First-principles data

| Compound | Space group | Case | Functional | Remark | Result |
|---|---|---|---|---|---|
| In2Si2O7 | C2/m | W substituting for In, 1 in 6 | DFT-PBEsol | - | substitutional energy 2.24 eV |
| Sc2Al3Ge2 | C2/m | - | BEEF-vdW | - | ΔHf -0.46 eV per atom |
| MgAg2Cu | I4/mmm | (100) surface plane, film thickness 8.0 Å | TM | - | workfunction 4.10 eV |
| Al2O3 (aluminum oxide) | Pm | point defect Hg_Al (site 6 of 6), 1 out of 12 | TASK | - | total spin magnetic moment of the cell 0.995 Bohr magnetons; highest spin moment of any atom 0.230 Bohr magnetons |
| Zr2NiGe2 | C2/m | (010) surface, 7.9 Å film | DFT (r2SCAN) | - | near-Fermi-level density of states (DOS, window half-width ≈ 0.2 eV) 0.729 states/eV per atom |
| CaCoF4 | I4_1/a | (001) surface plane, film thickness 10.9 Å | DFT-PBEsol | - | CBM depth below vacuum 4.44 eV |
| Pd2CuSn | P4/mmm | point defect Pb_Sn, 25% Pb substitution | HISS | - | near-Fermi-level density of states (DOS, window half-width ≈ 0.4 eV) 0.304 states/eV per atom |
| HfMoN2 | Pnma | (100) surface plane, film thickness 13.6 Å | vdW-DF2 | doubtful: it includes the strain energy of another functional's geometry | surface formation energy 2.56 J/m^2 |
| In5AlN5As | P1 | neutral point defect V_In (site 1 of 5), 24-atom host supercell | HSEsol+SOC | doubtful: a missing or small moment may come from starting with too little spin, or none | near-Fermi-level density of states (DOS, window half-width ≈ 0.4 eV) 0.197 states/eV per atom |
| Hf8Sn | I4/mmm | (100) surface, 18.9 Å film | hybrid DFT (HSE06) | - | near-Fermi-level density of states (DOS, window half-width ≈ 0.2 eV) 0.700 states/eV per atom |
| Mg2LaZn3 | P6/mmm | point defect Ni_Zn, 1 out of 18 | DFT (r2SCAN) | - | lattice parameter a 5.611 Å; c 4.448 Å; ⟨dNN⟩ (dopant site, 8-fold coordination) 2.658 Å; ΔV/V (per-atom volumes) -0.823 % |
| SnPt2Se6 | P-31m | sheet, 2 layers | HSE06+D3 | - | IP 6.20 eV |